Simulation summary

interstitial La in amorphous Ru50Ta50, starting positions at the largest voids, after relaxation, mean over sites by RPBE on r²SCAN geometries (remark: the same calculation in r2SCAN missed its lab check; a learned potential made the glass; other atoms move most in some hops; single hops understate the barrier to diffusion) => min Em (single hop) 1.77 eV
monoclinic HfO2 (No. 14), N–vacancy complex (N_O–V_O), charge 0, spin 1/2, on the O site with 4 Hf at a mean 2.20 Å and the O site with 3 Hf at a mean 2.08 Å, about C1 symmetry, nucleus: O with 3 Hf at 2.05 to 2.12 Å, 3.62 Å from the atom with the most spin by DD-PBE0 on HSE06 geometries => ¹⁷O hyperfine coupling (Axx + Ayy + Azz)/3 -11.0 MHz, ¹⁷O axial hyperfine parameter b with A∥ = a + 2b -3.05 MHz, nuclear quadrupole coupling constant of ¹⁷O 0.78 MHz, ∫(ρ↑ − ρ↓) dV over the atom's Voronoi cell 0.044 electrons
clean W(110), reaction MoCl5 → MoCl4* + Cl* at a full inhibitor layer of pyridine (bound by pyridine → C5H4N* + ½ H2; 4.7 per nm²), 1.48 nm² supercell by r²SCAN+rVV10 (remark: not checked against measurements; the inhibitors move aside, over an unknown barrier; the top may be a constrained point on the way into the layer) => ΔETS (vs. separated reactants) -1.41 eV, increase in TS energy caused by the inhibitor, relative to the uninhibited surface, each at its best site 5.35 eV
the reaction NH2* → NH* + H* on Al-terminated RuAl(100) by rev-vdW-DF2 => breaking N-H bond distance at the TS 1.50 angstrom, imaginary frequency of the transition state (magnitude, rigid slab) 1281 cm-1, net Bader charge of the adsorbate at the transition state -1.40 e, ZPE correction to the forward barrier -0.22 eV
Rh (No. 225), O atoms randomly occupying interstitial sites, defect-to-lattice-site ratio 12.0:100 by GGA-PBEsol => RMS atomic displacement from lattice sites 0.21 angstrom, largest principal strain against the perfect crystal at equal volume (in any cell, uncertain by up to 2 points) 0.6 %, mean number of rhodium neighbours around an interstitial 4
single O2 molecule in an interstitial position in low-density (5.24 g/cm³) amorphous InGaZnO4 by r2SCAN meta-GGA (remark: a learned potential made the glass; not checked against measurements, and a related check on crystals missed) => standard deviation over sites beside voids of the effective correlation energy U 0.43 eV
amorphous In-Ga-Zn oxide (In:Ga:Zn = 3:1:1), O atom (bonded to 3 In and 1 Zn; 3.01 Å from the defect) at an O vacancy holding two H (charge 0; as two H on metals; the missing O was bonded to 3 In and 1 Ga; nearest metals Ga at 1.8 Å, In at 2.3 Å, In at 2.7 Å, In at 2.7 Å and In at 3.4 Å) by HSE06 on r²SCAN geometries (remark: such values missed their lab check; a learned potential made the glass; the sign means little, as η is near 1) => ¹⁷O C_Q -3.18 MHz
α-quartz SiO2, As–vacancy complex (As_Si–V_O), in the q = -1 charge state by r2SCAN meta-GGA (remark: such values missed their lab check) => O 1s EB(defective) − EB(pristine) in the initial-state picture for an atom 2.0 Å from the defect centre -1.15 eV, O 1s EB(defective) − EB(pristine) in the initial-state picture for an atom 2.1 Å from the defect centre -1.23 eV, O 1s EB(defective) − EB(pristine) in the initial-state picture for an atom 2.6 Å from the defect centre -2.88 eV, O 1s EB(defective) − EB(pristine) in the initial-state picture for an atom 2.9 Å from the defect centre -1.08 eV, O 1s EB(defective) − EB(pristine) in the initial-state picture for an atom 3.2 Å from the defect centre -1.04 eV, O 1s EB(defective) − EB(pristine) in the initial-state picture for an atom 3.3 Å from the defect centre -1.15 eV
CH2CCH2 adsorbate on a Mo/Si-terminated (110) slab of tetragonal MoSi2 by rev-vdW-DF2 => minimum bond length from adsorbed-species carbon to surface silicon 1.88 angstrom, minimum bond length from adsorbed-species carbon to surface molybdenum 2.39 angstrom, minimum bond length from adsorbed-species hydrogen to surface molybdenum 2.14 angstrom, longest C-H bond length in the adsorbate 1.15 angstrom, max. C-C bond length (adsorbate) 1.49 angstrom
cleavage of the Si-N bond in Si(NH2)3-NHSiH3 (Si3N4 cluster model) by aqueous HF in the presence of HCl, 3 additional explicit water molecules, 1 M preassociated etchant, associative pathway by ωB97M-V/SMD//B3LYP-D4 (remark: this method missed its lab check) => relative free energy ΔG of the adduct INT3 at 25 °C with the separated reactants as reference -156.7 kJ/mol, G(TS4) − G(separated reactants) for H transfer at 25 °C -114.0 kJ/mol, ΔG for forming the fourth intermediate, an adduct, from the isolated reactants at 25 °C -116.3 kJ/mol, free energy of the fifth transition state (hydrogen transfer) with respect to the isolated reactants at 25 °C -114.3 kJ/mol, free energy of intermediate 5 (adduct) at 25 °C with respect to the separated reactants -129.3 kJ/mol, free-energy change at 25 °C on going from the separated reactants to the sixth transition state (cleavage of the Si-N bond) -102.3 kJ/mol
Mo(110), with half a layer of O in threefold hollows (2×1), O atom (in C5HF6O2; bonded to C, and to 3 Mo of the surface; one of 2 alike) of reacted hexafluoroacetylacetone (enol) (split into C5HF6O2 (on Mo) and H (on O)), coverage 0.89 per nm² by PBEsol ΔSCF on r²SCAN+rVV10 geometries (remark: not checked against measurements; other products may be lower) => core-level O 1s binding-energy shift (relative to O bonded to C in gaseous Hhfac, after adding the adsorbate-free surface's work function) -1.49 eV
regular Al-O bond near the a-Al2O3/a-InGa3Zn2O8 interface, 0.1 Å into the amorphous InGa3Zn2O8 from interface 1, total charge 0, reaction: among the atoms of Al-O + H2, a step that breaks In-O and H-H and forms In-H, Zn-O and O-H by r²SCAN + harmonic transition-state theory (remark: one path at one site in one model; a more direct path may be much lower; only H's modes are counted; no tunnelling; not checked against measurements) => ratio of forward rate constants for H and D, kf(H)/kf(D), at 125 °C 3.0, ratio of forward rate constants for H and D, kf(H)/kf(D), at 400 °C 2.3
Si3Ge in the P-4m2 structure with 2.08% substitution of Si by Bi (7.5×10²⁰ cm⁻³), ordered alloy, periodic array of neutral dopants, site beside 2 Si and 2 Ge, at the undoped r2SCAN lattice, site symmetry mm2, no spin-orbit coupling by TASK on r²SCAN geometries (remark: the same calculation in HSE06 missed its lab check; another form is close in energy, and other methods may prefer it) => calculated Eg(charged) − Eg(neutral) for the undoped host with as many extra electrons in jellium -0.025 eV
SiMe3(NMe2) adsorbed on hydroxylated hexagonal La2O3(0001), with 10.0 OH per nm², molecular adsorption, coverage 0.83 nm⁻² by r²SCAN+rVV10 (remark: one of several forms of this termination; the surface is metastable, as it has a lower form) => shortest H-bond distance r(H···N), surface O-H donor 1.91 angstrom, largest change in Si-N bond length on adsorption 0.010 angstrom
the reactant complex of the gas-phase insertion AlH(CH3)2 + SiF2 → AlH(SiF2CH3)(CH3), singlet by ωB97M-V//ωB97X-D3(BJ) (remark: not checked against measurements) => H_rel (298 K, separated reactants as zero) -92.4 kJ/mol
a C dangling bond (backed by three Si) near the interface of SiO2 on the polar faces of 4H-SiC (model 2), 0.8 Å into the 4H-SiC from interface 2, the C face, (000-1), of 4H-SiC against SiO2, total charge 0, reaction: C• + H2 → C-H + H by HSE06 + transition-state theory with a kT/h prefactor (remark: one path at one site in one model; this method missed its lab check) => log10(kf/s⁻¹) with zero-point energy correction at 125 °C 1.4, log10(kf/s⁻¹) with zero-point energy correction at 400 °C 6.3, log10 of the ZPE-corrected reverse rate constant in s⁻¹ at 125 °C 3.4, log10 of the ZPE-corrected reverse rate constant in s⁻¹ at 400 °C 7.5
clean (100) surface of silicon with p(2×2) ordering of buckled dimers, surface Si atom (bonded to 3 Si, and to N of the adsorbate; 0.4 Å below the adsorbate-free surface's top heavy atom) beside intact adsorbed Co(CO)3(NO), surface concentration Γ = 0.85 nm⁻² by r²SCAN ΔSCF on r²SCAN+rVV10 geometries (remark: its lab check passed, but had no case like this) => Si 2p3/2 core-level binding energy (CLBE, from the surface's pre-adsorption vacuum level, aligned to one measured peak) 104.62 eV, silicon 2p3/2 core-electron binding energy shift (ΔCEBE) from the same level in the substrate 0.37 eV, Si 2p3/2 BE shift from the substrate line (initial-state part only) 0.34 eV, final-state term of ΔEB(Si 2p3/2) relative to the substrate peak 0.03 eV
gas-phase reaction BMe2(StBu) → BMe2(SH) + Me2C=CH2 by CCSD(T)//PBE0-D3(BJ) (remark: not checked against measurements) => ΔH(298 K) of reaction 69.2 kJ/mol
regular Zr-O bond near the a-ZrO2/a-SiO2 interface, 2.1 Å into the amorphous ZrO2 from interface 1, total charge 0, reaction: Zr-O + H2O → Zr-OH + H-O by HISS (remark: one path at one site in one model; the bonds that change differ from those named; an end point may not be fully relaxed; may include a change elsewhere in the stack; the path dips below its end; not checked against measurements) => final-state energy relative to the isolated neutral site and gas-phase H2O 1.15 eV
Mn_4/Gr, adsorbed without reacting with the surface by GGA-PBEsol (remark: the same calculation in r2SCAN+rVV10 missed its lab check) => energy of the heaped or upright form less the flat-lying form -1.00 eV
GaN, interstitial O, charge 0, Cs symmetry, local vibrational mode: the highest of 3, mainly a stretch of N-O by r2SCAN meta-GGA => fraction of the mode's kinetic energy localized on the defect's O atom 0.56, fractional contribution to the kinetic energy of the mode from one nitrogen atom located 1.46 Å from the defect oxygen 0.42, angle of the mode eigenvector to the crystallographic c axis at the defect's oxygen atom 15 deg
solid Co(tBu-amd)2, molecular crystal, space group Aea2, 2 formula units per primitive cell by rev-vdW-DF2 (remark: this method missed its lab check on differences between like compounds) => zero-point energy change on sublimation -6.1 kJ/mol
a-GaZnO (Ga:Zn = 5:1), O atom (neighbours Ga at 1.83 Å (which has 5 O), Ga at 1.90 Å (4 O), Zn at 1.99 Å (4 O); 1.79 Å from the defect) at an O vacancy holding one H (charge -1; as H on metal; the missing O was bonded to 2 Ga and 2 Zn; nearest metals Ga at 1.4 Å, Ga at 1.7 Å, Ga at 2.1 Å, Ga at 3.0 Å and Ga at 3.6 Å) by r2SCAN meta-GGA (remark: not checked against measurements; a learned potential made the glass; metals trap two of the electrons, and in HSE06 such forms are almost never as stable as charge +1; without the cell's charged background, about 0.2 eV higher per unit of positive charge; with the core hole its sign may differ) => initial-state ΔBE(O 1s) vs. the O mean in the defect-free film -0.95 eV, O 1s binding energy shift without final-state effects, relative to the same atom in the absence of the defect -1.05 eV
(111)-oriented CoSi2 with a bare surface ending in the atomic planes Si, Co, Si, C atom (bonded to H and 2 C; one of 3 alike) of intact adsorbed pyridine, surface concentration Γ = 0.91 nm⁻² by PBEsol ΔSCF on r²SCAN+rVV10 geometries (remark: not checked against measurements) => core-level C 1s binding-energy shift (relative to C bonded to H and 2 C in gaseous pyridine, 1.39 and 1.39 Å from its heavy neighbours, after adding the adsorbate-free surface's work function) -0.61 eV